DFT results

Within r2SCAN, CaCu<sub>2</sub>In<sub>3</sub> [Cmcm, #63] is found to have an absorption cross section per unit volume of a small sphere in water from 400 to 700 nm of 11 μm²/μm³ and an absorption cross section per unit volume of a small sphere in water from 700 to 1350 nm of 2.8 μm²/μm³.